First-principles data

Within r2SCAN, interstitial H next to interstitial H in zinc-blende CdTe (F-43m) (charge 0) (remark: such values missed their lab check, which had only other elements) is found to have an initial-state Cd 3d binding-energy shift from the perfect crystal (mean over 4 atoms 2.9 Å from the defect's centre) of 0.00 eV, an initial-state Te 3d binding-energy shift from the perfect crystal (mean over 6 atoms 3.3 Å from the defect's centre) of -0.02 eV, an initial-state Cd 3d binding-energy shift from the perfect crystal (mean over 7 atoms 5.4 Å from the defect's centre) of 0.00 eV and an initial-state Te 3d binding-energy shift from the perfect crystal (one atom 5.7 Å from the defect's centre) of 0.01 eV.